Task: estimate the DFT (r2SCAN) result for MgTh8C5 in C2/m, No. 12.
Answer: ρ_calc 9.87 g/cm^3, energy above the convex hull of competing phases 14 meV per atom, atomisation energy per atom 6.55 eV per atom and electronic DOS g(EF) 0.71 per eV per atom

Task: estimate the DFT (r2SCAN) result for ScCs3Se3 in C2/m, No. 12.
Answer: bulk modulus K 16 GPa

Q: What does a hydrogen-like model (on r2SCAN+rVV10's band mass) give for an interstitial Cu atom (Cu_{i}) in sulphotsumoite (Bi3Te2S) (remark: a hydrogen-like estimate)?
A: The acceptor ionisation energy (EA − EV) is 0.00 eV and the trap depth of the deepest defect level, relative to the nearest band edge is 0.00 eV.

Q: What does DFT (r2SCAN) give for Ir2Cd2O7 in Fd-3m, No. 227?
A: The G is 86 GPa and the elastic modulus (E) is 225 GPa.

Q: What does DFT (r2SCAN) give for Ni6TiGe in Fm-3m, No. 225?
A: The net magnetization is 0.00 μB per atom.

Q: What does DFT (r2SCAN) give for CoGa2Al6 in P-62m?
A: The ρ_calc is 4.27 g/cm^3, the energy above the convex hull of competing phases is 55 meV per atom, the atomisation energy per atom is 3.67 eV per atom and the electronic DOS g(EF) is 0.26 per eV per atom.

Task: estimate the the study of a defect (r2SCAN, along one configuration coordinate) result for Ru replacing Nb (Ru_{Nb}) in Nb7TaLi8O24 in R3, No. 146.
Answer: FWHM of the defect emission band at 300 K 0.62 eV and HR factor of the defect 9.5

Q: What does HSE06+D3 give for stannite-type InZn2CuSe4?
A: The calculated Eg (direct) is 1.59 eV, the calculated band gap in the presence of spin-orbit coupling is 1.49 eV, the ρ_calc is 5.65 g/cm^3 and the energy above the convex hull of competing phases is 4 meV per atom.

Task: estimate the DFT (r2SCAN) result for a (212)-oriented surface of Rh2TiHf in P4/mmm, No. 123.
Answer: surface energy per unit area 1.96 J/m2

Q: What does DFT (r2SCAN) give for lithium metaantimonate in R-3, No. 148?
A: The calculated bandgap is 3.80 eV.

Experiment gives CaMgSiO4 (Pnma) a linear thermal expansion coefficient of 12.8 10⁻⁶/K (monticellite, 273 to 1473 K).
Q: What does r2SCAN, quasi-harmonic to first order give for monticellite (calcium magnesium orthosilicate)?
A: The direction-averaged linear expansion coefficient αL(300 K) computed with the r2SCAN functional is 9.2 ppm/°C, the r²SCAN mean coefficient of linear thermal expansion (CLTE) between 300 and 1000 K is 10.9 ppm/°C, the r2SCAN-calculated mean Grüneisen constant at 300 K is 1.24 and the r2SCAN thermal pressure coefficient at 300 K is 2.92 MPa/K.

Q: What does DFT (r2SCAN) give for Ru2Ba5O10 in P63/mmc, No. 194?
A: The bulk modulus K is 89 GPa.